formula; symmetry; system; method; remark; static dielectric constant ε_0
PbGeSi2O8; Immm; -; DFT (PBEsol); -; 25
CdBeSSe; No. 31; under biaxial strain of +1.6% in the (001) plane; r2SCAN meta-GGA; -; 9
MgCdZn3S5; R3m; -2% uniaxial strain along [1-100]; DFT (PBEsol); -; 9
Ge2N2O; No. 36; -; DFT (PBEsol); -; 8
BaSiTeO6; No. 188; -; r2SCAN meta-GGA; -; 9
NaAlSe2; No. 5; -; DFT (PBEsol); -; 5
GaAlSe2; No. 62; -; DFT (PBEsol); -; 21
NaAsSe2; No. 166; -; DFT (PBEsol); doubtful; 66
CdHfN2; R-3m; -; r2SCAN meta-GGA; doubtful: two programs disagree under PBEsol; 65
Cs2SiS3; C2/m; -2.25% uniaxial strain along [010]; r2SCAN meta-GGA; -; 7
B3 BeSe; -; -; DFT (PBEsol); -; 8
MgSnSiO5; No. 9; -; DFT (PBEsol); -; 9